First-principles data

cyclo[C(CH)CHCHCHCH]* on Si-terminated PtSi(011) (lattice axes b < a < c) was studied in optB88-vdW//rev-vdW-DF2 (remark: the same calculation in rev-vdW-DF2 missed its lab check), where its formation energy (against CH4(g) and H2(g)) equals 6.21 eV. Within DD-PBE0, interstitial Cl in amorphous InGaZnO4 (at a site where it rests at charge -1 as a chloride ion, with Cl bonded to In at 2.57 Å, In at 2.71 Å, In at 2.99 Å, Fermi level at the conduction band minimum, against ½Cl2) (remark: a learned potential made the glass; not checked against measurements; one site in one model) is found to have a formation energy (charge -1) of -1.50 eV. an interstitial O$_{2}$ molecule in a-InZnO with In:Zn = 1:5 (at a site beside a void where it rests at charge 0 as a triplet O2 molecule, with O bonded to In at 2.62 Å, and O bonded to Zn at 2.44 Å, Fermi level at the conduction band minimum, against O2 gas) was studied in DD-PBE0 (remark: a learned potential made the glass; not checked against measurements, and a related check on crystals missed; without dispersion; one site in one model), where its formation energy (charge 0) equals 1.09 eV. a Ge vacancy near the interface of pseudomorphic Si$_{0.5}$Ge$_{0.5}$ on Si(001) (3.5 Å into the Si0.5Ge0.5 from interface 1, at a site bonded to 2 Ge + 2 Si, Fermi level at the VBM of Si0.5Ge0.5, against Ge) was studied in HSE06 (remark: one site in one model; not checked against measurements), where its formation energy (charge -1) equals 3.54 eV and its formation energy (charge -2) equals 3.96 eV. CH3C(CH)NCHCHNC(CH)CH3 adsorbed on Al/Ni-terminated NiAl(110) was studied in optB88-vdW//rev-vdW-DF2 (remark: the same calculation in rev-vdW-DF2 missed its lab check), where its formation energy (against CH4(g), NH3(g) and H2(g)) equals 8.48 eV. the F dopant at the O site of amorphous In-Ga-O with cation ratio In:Ga = 1:2 (at an O site originally bonded to Ga at 1.81 Å, Ga at 1.86 Å, In at 2.06 Å, Fermi level at the conduction band minimum, against ½F2 and ½O2) was studied in r²SCAN (remark: a learned potential made the glass; not checked against measurements; one site in one model; the ion has left its site, so it's more like an interstitial near a neutral vacancy), where its formation energy (charge -1) equals 0.64 eV. Within HSE06, interstitial O$_{2}$ in an amorphous In–Ga–Zn oxide with atomic ratio In:Ga:Zn = 1:2:1 (at a site beside a void where it rests at charge 0 as a triplet O2 molecule, with O bonded to In at 2.59 Å, and O bonded to In at 2.45 Å, Fermi level at the conduction band minimum, against O2 gas) (remark: a learned potential made the glass; not checked against measurements, and a related check on crystals missed; without dispersion; one site in one model) is found to have a formation energy (charge 0) of 0.74 eV and a formation energy (charge -2) of -1.15 eV. CH$_{3}$CNHCH$_{2}$ on Ni-terminated δ-Ni$_{2}$Si(100), axes b < a < c was studied in rev-vdW-DF2 (remark: this method missed its lab check), where its formation energy (against CH4(g), NH3(g) and H2(g)) equals 2.65 eV. the Cl dopant at the O site of amorphous In-Zn-O with cation ratio In:Zn = 5:1 (at an O site originally bonded to Zn at 1.93 Å, In at 2.10 Å, In at 2.14 Å, Fermi level at the conduction band minimum, against ½Cl2 and ½O2) was studied in HISS (remark: a learned potential made the glass; not checked against measurements; one site in one model; includes a lasting rearrangement of the glass), where its formation energy (charge -1) equals 3.08 eV. Ru(0001) with adsorbed AlO was studied in rev-vdW-DF2 (remark: this method missed its lab check), where its formation energy (against Al(s), H2O(g) and H2(g)) equals -1.29 eV. Within HSE06, O-vacancy defect near the interface of an amorphous HfO$_{2}$ film on amorphous Al$_{2}$O$_{3}$ (3.0 Å into the amorphous HfO2 from interface 2, at a site bonded to 2 Hf, Fermi level at the VBM of amorphous HfO2, against O2 molecules) (remark: one site in one model; a lower structure may be missing; not checked against measurements) is found to have a formation energy (charge +2) of -1.34 eV. Within HSE06, oxygen vacancy (V_O) in the vicinity of the HfO$_{2}$/Si(001) interface (3.2 Å into the amorphous HfO2 from interface 2, the lower (001) face of Si against HfO2, at a site bonded to 3 Hf, Fermi level at the VBM of Si, against O2 molecules) (remark: one site in one model; not checked against measurements) is found to have a formation energy (charge +1) of 5.59 eV and a formation energy (charge 0) of 6.65 eV.